1. C vacancy near the interface of SiO2 on 4H-SiC(11-20), 5.3 Å into the 4H-SiC from interface 2, at a site bonded to 4 Si: HISS (remark: one site in one model; the same calculation in HSE06 missed its lab check) Fermi level above the 4H-SiC VBM at which charge states +2 and +1 have equal formation energy 1.90 eV, Fermi level above the 4H-SiC VBM at which charge states +1 and 0 have equal formation energy 1.96 eV, Fermi level above the 4H-SiC VBM at which charge states 0 and -2 have equal formation energy 3.22 eV